DFT results

r2SCAN+U gives Mn2GaO4 (space group P4_122, no. 91) a mean atoms-in-molecules (AIM) charge on Mn of 1.66 e, a mean atoms-in-molecules (AIM) charge on Ga of 1.98 e and a mean atoms-in-molecules (AIM) charge on O of -1.33 e.
r2SCAN+rVV10 gives C20H30Cl2O2P2Pt (space group P-1) a Pt 5d orbital occupancy per atom of 8.8, a centroid of the occupied Pt 5d PDOS (E_VBM = 0) of -1.79 eV, a H 1s orbital occupancy per atom of 0.6, a centroid of the occupied H 1s PDOS (E_VBM = 0) of -4.85 eV, a C 2p orbital occupancy per atom of 3.0 and a centroid of the occupied C 2p PDOS (E_VBM = 0) of -4.35 eV.